Computed values

[r2SCAN+rVV10] a free-standing (110) film of 8 cation layers cut from polar orthorhombic (Pca21) HfO2, polar axis c, with 5 H2O taken up on each face per 36 Å² cell (remark: not checked against measurements; some molecules are loosely bound and turn easily; sensitive to the arrangement of H): ⟨d_M–O⟩ for μ_3-O at the higher-E_vac surface = 2.08 Å, average Bader charge of 3-fold cation-coordinated oxygen at the higher-vacuum-level surface = -1.31 e, avg. bond length of OH bound to 1 cation (higher-E_vac face) = 2.11 Å, mean q_Bader of OH bound to 1 cation (face with higher E_vac) = -0.68 e, average bond length of OH bonded to 2 cations on the surface with the higher vacuum level = 2.17 Å, mean Bader charge on OH coordinated to 2 cations on the higher-vacuum-level side = -0.69 e